NbCuCo4 (F-43m) / DFT (r2SCAN) / DOS near E_F (about ±0.2 eV) 1.039 states/eV per atom / degree of spin polarisation around E_F -54.48 % / largest single-site spin moment (m_max) 1.697 Bohr magnetons
BaTiN2 (P4/nmm) / hybrid DFT (HSE06) / lowest zone-center optical phonon frequency (negative if imaginary) 81.68 cm^-1
Sc2SeTe2 (R-3m) / optPBE-vdW (remark: without LO-TO splitting) / highest phonon wavenumber at q = 0 (without LO–TO splitting) 256 cm^-1
Ag2TeI4 (I4/m) / AM05 / stiffness matrix element C13 1.92 GPa / stiffness matrix element C33 14.97 GPa / stiffness matrix element C44 4.15 GPa / Poisson's ratio (Voigt–Reuss–Hill average) -0.038 / aggregate compressional wave velocity V_P 1.280 km s⁻¹ / transverse acoustic velocity v_T in polycrystalline form 0.921 km s⁻¹